{"compound": "a free-standing (110) film of 6 cation layers cut from tetragonal (P42/nmc) ZrO2", "system": "indexed on a 3.6 × 3.6 × 5.2 Å cell, with 2 × (O replaced by NH) on each face per 26 Å² cell", "method": "r2SCAN+rVV10", "remark": "not checked against measurements; it may have no barrier to the lower form; only metastable", "average bond length of 4-fold coordinated surface N [Å]": 2.17, "average Bader charge on surface N atoms bonded to 4 cations [e]": -1.66, "mean d(M–NH2) for surface NH2 bonded to 2 cations [Å]": 2.40, "average Bader charge on surface NH2 groups coordinated to 2 metal atoms [e]": -0.68, "average bond length of 2-fold coordinated surface O [Å]": 2.04, "average Bader charge on surface O atoms bonded to 2 cations [e]": -1.30}